HSE06 on r²SCAN geometries gives an In atom (bonded to 6 O; 3.30 Å from the defect) at interstitial H (charge -1; as a hydroxyl; nearest metals Ga at 2.5 Å, In at 2.6 Å, In at 2.8 Å, In at 2.9 Å and In at 3.0 Å) in amorphous indium-gallium oxide (1:1 In:Ga) (remark: such values missed their lab check, which had only other elements; a learned potential made the glass; metals trap two of the electrons, and in HSE06 such forms are almost never as stable as charge +1; includes a lasting rearrangement of the glass) a ¹¹⁵In quadrupole coupling C_Q (eQV_zz/h) of -97 MHz.
HSE06 on r²SCAN geometries predicts that an In atom (bonded to 6 O; 2.21 Å from the defect) at an O vacancy (charge +2; the missing O was bonded to 2 In, 1 Ga and 1 Zn; nearest metals Zn at 2.0 Å, In at 2.2 Å, Ga at 2.3 Å, In at 2.6 Å and Zn at 3.1 Å) in amorphous InGaZnO_x (In/Ga/Zn molar ratio 4/2/3) (remark: such values missed their lab check, which had only other elements; a learned potential made the glass) has a ¹¹⁵In quadrupole coupling C_Q (eQV_zz/h) of -276 MHz.
LAK on r²SCAN geometries gives an In atom (neighbours O at 2.06, 2.10, 2.14, 2.33 and 2.54 Å; nearest metal Ga at 3.12 Å; 3.83 Å from the defect) at an O vacancy (charge +2; the missing O was bonded to 2 In, 1 Ga and 1 Zn; nearest metals Ga at 1.7 Å, Zn at 2.1 Å, In at 2.4 Å, In at 2.5 Å and In at 3.5 Å) in amorphous InGaZnO_x (In/Ga/Zn molar ratio 2/3/1) (remark: such values missed their lab check, which had only other elements; a learned potential made the glass; includes a lasting rearrangement of the glass) a ¹¹⁵In quadrupole coupling C_Q (eQV_zz/h) of -316 MHz and a quadrupolar asymmetry parameter η_Q of 0.32.
LAK on r²SCAN geometries gives an In atom (bonded to 5 O; to 6 O without the defect; 2.34 Å from the defect) at an O vacancy (charge 0; the missing O was bonded to 3 In and 1 Zn; nearest metals In at 1.5 Å, Zn at 1.8 Å, In at 2.3 Å, In at 2.9 Å and Zn at 3.3 Å) in amorphous InGaZnO_x (In/Ga/Zn molar ratio 5/1/6) (remark: such values missed their lab check, which had only other elements; a learned potential made the glass) a ¹¹⁵In quadrupole coupling C_Q (eQV_zz/h) of 253 MHz.
LAK on r²SCAN geometries gives an In atom (neighbours O at 2.06, 2.09, 2.22, 2.23, 2.26 and 2.26 Å; nearest metal Ga at 3.02 Å; 2.8 Å from the defect) at interstitial H (charge +1; as a hydroxyl; nearest metals Ga at 2.5 Å, Zn at 2.7 Å, Zn at 2.7 Å, In at 2.8 Å and Zn at 2.8 Å) in amorphous InGaZnO4 (cooled at 3 K/ps) (remark: such values missed their lab check, which had only other elements; a learned potential made the glass) a ¹¹⁵In quadrupole coupling C_Q (eQV_zz/h) of -276 MHz and a quadrupolar asymmetry parameter η_Q of 0.28.
r²SCAN with semicore states gives an In atom (bonded to 5 O at 2.06 to 2.19 Å) in amorphous In-Ga-Zn oxide (In:Ga:Zn = 3:1:2) (defect-free, quenched sample 1) (remark: such values missed their lab check, which had only other elements; a learned potential made the glass) a ¹¹⁵In quadrupole coupling C_Q (eQV_zz/h) of 141 MHz.
DFT (r2SCAN) gives an In atom (bonded to 5 O and 1 H; to 6 O without the defect; 1.95 Å from the defect) at interstitial H (charge -1; as H on metal; nearest metals Ga at 1.7 Å, In at 2.0 Å, Ga at 3.1 Å, Ga at 3.2 Å and Ga at 3.2 Å) in amorphous indium-gallium oxide (1:5 In:Ga) (remark: such values missed their lab check, which had only other elements; a learned potential made the glass; usually not the lowest form at this charge; includes a lasting rearrangement of the glass) a ¹¹⁵In quadrupole coupling C_Q (eQV_zz/h) of -270 MHz and a quadrupolar asymmetry parameter η_Q of 0.79.
DFT (r2SCAN) gives an In atom (with a share of the trapped electrons; neighbours O at 2.16, 2.17, 2.19, 2.20 and 2.61 Å; nearest metal In at 2.96 Å; 3.96 Å from the defect) at an O vacancy holding one H (charge -1; as H on metal; the missing O was bonded to 1 In, 1 Ga and 2 Zn; nearest metals Zn at 1.9 Å, Zn at 1.9 Å, In at 2.5 Å, Ga at 2.9 Å and In at 3.4 Å) in amorphous In-Ga-Zn oxide (In:Ga:Zn = 1:1:2) (remark: such values missed their lab check, which had only other elements; a learned potential made the glass; it may ionize in a larger cell; metals trap two of the electrons, and in HSE06 such forms are almost never as stable as charge +1; includes a lasting rearrangement of the glass) a ¹¹⁵In quadrupole coupling C_Q (eQV_zz/h) of 147 MHz and a quadrupolar asymmetry parameter η_Q of 0.48.
LAK on r²SCAN geometries gives an In atom (bonded to 5 O at 2.07 to 2.27 Å) in amorphous indium-zinc oxide (1:1 In:Zn) (no defects, quench #1) (remark: such values missed their lab check, which had only other elements; a learned potential made the glass) a ¹¹⁵In quadrupole coupling C_Q (eQV_zz/h) of 373 MHz.
HSE06 on r²SCAN geometries gives an In atom (bonded to 5 O; 3.90 Å from the defect) at an O vacancy holding one H (charge -1; as H on metal; the missing O was bonded to 2 In, 1 Ga and 1 Zn; nearest metals Zn at 1.8 Å, In at 1.8 Å, Zn at 2.5 Å, In at 2.7 Å and In at 3.5 Å) in amorphous InGaZnO_x (In/Ga/Zn molar ratio 4/1/1) (remark: such values missed their lab check, which had only other elements; a learned potential made the glass; it may ionize in a larger cell; metals trap two of the electrons, and in HSE06 such forms are almost never as stable as charge +1) a ¹¹⁵In quadrupole coupling C_Q (eQV_zz/h) of -235 MHz.
DFT (r2SCAN) predicts that an In atom (bonded to 6 O at 2.10 to 2.52 Å) in amorphous In-Ga-Zn oxide (In:Ga:Zn = 10:1:1) (defect-free, quenched sample 4) (remark: such values missed their lab check, which had only other elements; a learned potential made the glass) has a ¹¹⁵In quadrupole coupling C_Q (eQV_zz/h) of 236 MHz and a quadrupolar asymmetry parameter η_Q of 0.73.
DFT (r2SCAN) predicts that an In atom (with a share of the trapped electrons; neighbours O at 2.13, 2.17, 2.29 and 2.42 Å; nearest metal Zn at 2.65 Å; 2.53 Å from the defect) at interstitial H (charge -1; as a hydroxyl; nearest metals In at 2.5 Å, Zn at 2.6 Å, In at 2.7 Å, In at 2.9 Å and In at 2.9 Å) in amorphous indium-zinc oxide (2:1 In:Zn) (remark: such values missed their lab check, which had only other elements; a learned potential made the glass; it may ionize in a larger cell; metals trap two of the electrons, and in HSE06 such forms are almost never as stable as charge +1; includes a lasting rearrangement of the glass) has a ¹¹⁵In quadrupole coupling C_Q (eQV_zz/h) of 304 MHz and a quadrupolar asymmetry parameter η_Q of 0.82.
DFT (r2SCAN) gives an In atom (bonded to 5 O at 1.97 to 2.26 Å) in amorphous InGaZnO_x (In/Ga/Zn molar ratio 1/1/4) (no defects, quench #1) (remark: such values missed their lab check, which had only other elements; a learned potential made the glass) a ¹¹⁵In quadrupole coupling C_Q (eQV_zz/h) of -262 MHz and a quadrupolar asymmetry parameter η_Q of 0.72.
DFT (r2SCAN) predicts that an In atom (bonded to 6 O at 2.11 to 2.46 Å) in amorphous InGaZnO_x (In/Ga/Zn molar ratio 2/1/1) (no defects, quench #6) (remark: such values missed their lab check, which had only other elements; a learned potential made the glass) has a ¹¹⁵In quadrupole coupling C_Q (eQV_zz/h) of 223 MHz and a quadrupolar asymmetry parameter η_Q of 0.82.
LAK on r²SCAN geometries gives an In atom (bonded to 5 O; 3.30 Å from the defect) at interstitial H (charge -1; as H on metal; nearest metals Ga at 1.8 Å, In at 1.9 Å, Ga at 2.8 Å, In at 3.1 Å and In at 3.3 Å) in amorphous In-Ga-Zn oxide (In:Ga:Zn = 2:2:1) (remark: such values missed their lab check, which had only other elements; a learned potential made the glass; usually not the lowest form at this charge) a ¹¹⁵In quadrupole coupling C_Q (eQV_zz/h) of 248 MHz.
LAK on r²SCAN geometries predicts that an In atom (with a share of the trapped electrons; neighbours O at 2.13, 2.16 and 2.19 Å; nearest metal In at 3.18 Å; 2.95 Å from the defect) at interstitial H (charge -1; as a hydroxyl; nearest metals In at 2.9 Å, In at 2.9 Å, In at 2.9 Å, In at 3.0 Å and In at 3.0 Å) in amorphous In2O3 (remark: such values missed their lab check, which had only other elements; a learned potential made the glass; it may ionize in a larger cell; metals trap two of the electrons, and in HSE06 such forms are almost never as stable as charge +1; includes a lasting rearrangement of the glass) has a ¹¹⁵In quadrupole coupling C_Q (eQV_zz/h) of 181 MHz and a quadrupolar asymmetry parameter η_Q of 0.77.
LAK on r²SCAN geometries predicts that an In atom (with a share of the trapped electrons; neighbours O at 2.17, 2.21 and 2.30 Å; nearest metal In at 2.94 Å; 1.35 Å from the defect) at an O vacancy (charge 0; the missing O was bonded to 2 In and 1 Zn; nearest metals In at 1.4 Å, In at 2.1 Å, Zn at 2.2 Å, In at 3.2 Å and Zn at 3.3 Å) in amorphous InGaZnO_x (In/Ga/Zn molar ratio 5/1/3) (remark: such values missed their lab check, which had only other elements; a learned potential made the glass) has a ¹¹⁵In quadrupole coupling C_Q (eQV_zz/h) of 203 MHz and a quadrupolar asymmetry parameter η_Q of 0.64.
HSE06 on r²SCAN geometries gives an In atom (bonded to 6 O; 2.16 Å from the defect) at an O vacancy holding one H (charge +1; as H on metal; the missing O was bonded to 4 In; nearest metals In at 2.2 Å, In at 2.3 Å, In at 2.5 Å, In at 2.7 Å and Zn at 2.9 Å) in amorphous indium-zinc oxide (5:1 In:Zn) (remark: such values missed their lab check, which had only other elements; a learned potential made the glass) a ¹¹⁵In quadrupole coupling C_Q (eQV_zz/h) of -331 MHz.
LAK on r²SCAN geometries gives an In atom (bonded to 5 O; 2.52 Å from the defect) at interstitial H (charge -1; as a hydroxyl; nearest metals In at 2.4 Å, In at 2.5 Å, In at 2.6 Å, Ga at 2.9 Å and In at 2.9 Å) in amorphous In-Ga oxide (In:Ga = 3:1) (remark: such values missed their lab check, which had only other elements; a learned potential made the glass; it may ionize in a larger cell; metals trap two of the electrons, and in HSE06 such forms are almost never as stable as charge +1) a ¹¹⁵In quadrupole coupling C_Q (eQV_zz/h) of -112 MHz.